Calculated properties

1. clean NiSi(010) slab (Miller indices referred to the Pnma cell with b shortest), surface Ni atom (bonded to 4 Si, and to C and Al of the adsorbate; 0.3 Å above the adsorbate-free surface's top heavy atom) beside intact adsorbed AlMe2Cl, at a coverage of 0.89/nm²: RPBE ΔSCF on r2SCAN+rVV10 geometries (remark: its lab check passed, but had no case like this; the thin slab distorts; the surface is metastable, as it has a lower form; at best metastable, as a reacted form is lower) Ni 2p3/2 binding energy shift relative to the substrate peak -0.60 eV
2. the reaction C2* → 2 C* on Co/Si-terminated CoSi(100) precovered with 15.4 Si per nm², 1.17 nm² cell: rev-vdW-DF2 (remark: this method missed its lab check on clean surfaces' barriers; the surface itself rearranges; the layer rearranges into a higher form than its reference, and a lower one may exist) intrinsic activation energy of the surface step, from the adsorbed reactant 1.17 eV, E<sub>TS</sub> − E(separately adsorbed products) 1.95 eV, coverage-induced shift of the transition-state energy from its clean-surface value, both relative to the gas phase -1.22 eV
3. [NbO(OH)2(H2O)3]+ (solvent: water), distorted octahedral, S = 0: B3LYP-D4/C-PCM with no outer waters r(O–H) for the most positive H 0.972 angstrom, vibrational ZPE 267.8 kJ/mol, number of atoms coordinated to Nb 6
4. SnO<sub>2</sub>(110) (rutile, fluorinated, F coverage 9.3 nm⁻²), reaction Sn* + 4 F* + 3 HCl(g) → Sn vacancy + SnFCl3(g) + 3 HF(g) at a top Sn atom (originally bonded to 5 O and 1 F), 1.29 nm² slab cell: ωB97M-V//r2SCAN+rVV10 (remark: r2SCAN+rVV10 missed its lab check on which materials etch; sensitive to the slab's thickness) total reaction energy per atom removed 4.76 eV
5. the gas-phase dissociation BMe2(NSi2H6) → BMe(NSi2H6) + CH3: ωB97M-V//ωB97X-D3(BJ) (remark: not checked against measurements) BDE at 0 K 4.42 eV
6. isolated neutral Ar–Ca diatomic system, lowest state identified, spin-unrestricted SCF: scalar-relativistic r2SCAN net unpaired electron count at an internuclear distance of 1.5 Å 0.00, net unpaired electron count at an internuclear distance of 1.6 Å 0.00, net unpaired electron count at an internuclear distance of 1.8 Å 0.00, net unpaired electron count at an internuclear distance of 2 Å 0.00, net unpaired electron count at an internuclear distance of 2.2 Å 0.00, net unpaired electron count at an internuclear distance of 2.4 Å 0.00
7. SiBr2Cl adsorbed on Si-terminated Mo5Si3(110): RPBE//rev-vdW-DF2 (remark: the same calculation in rev-vdW-DF2 missed its lab check) formation energy referenced to gas-phase HCl, SiH<sub>4</sub>, HBr and H<sub>2</sub> -2.24 eV
8. the gas-phase dissociative ionization e⁻ + ZrCl2(OH) → ZrCl2⁺ + OH + 2 e⁻: PBE0-D3(BJ)//ωB97X-D3(BJ) (remark: not checked against measurements) thermochemical threshold E<sub>th</sub>(0 K) 12.77 eV
9. TaCl<sub>5</sub>(a) + Si(a) → TaCl<sub>4</sub>(a) + SiCl(a) on TaSi<sub>2</sub>(10-12) (Si-terminated): harmonic transition-state theory on RPBE//rev-vdW-DF2 (remark: the barrier may be far too high, as the path may not begin at the reactant's lowest pose) log10 of the forward rate constant in s⁻¹ at 200 °C, per site at unit coverages 2.7, log10 of the forward rate constant in s⁻¹ at 300 °C, per site at unit coverages 4.6, log10 of the forward rate constant in s⁻¹ at 400 °C, per site at unit coverages 5.9, log10(k<sub>rev</sub>/s⁻¹) at 300 °C, per site at unit coverages -0.3
10. the gas-phase reaction InH2(NiPr2) → InH2 + NiPr2: CCSD(T)//PBE0-D3(BJ) (remark: not checked against measurements) bond dissociation enthalpy at 298 K 271.1 kJ/mol
11. zinc blende GeSi, W dopant on a Ge site: DD-RSH-CAM highest thermodynamically stable charge state 0.00 e, lowest value of q among the stable charge states -1 e
12. fluorinated beta-Ga<sub>2</sub>O<sub>3</sub>(010), 11.6 F/nm², reaction Ga* + 3 F* + 2 Hacac(g) → Ga vacancy + GaF(acac)2(g) + 2 HF(g) at a top Ga atom (originally bonded to 3 F and 2 O), 1.37 nm² slab cell: rev-vdW-DF2//r2SCAN+rVV10 (remark: r2SCAN+rVV10 missed its lab check on which materials etch; the surface is metastable, as it has a lower form) total reaction energy per atom removed 3.14 eV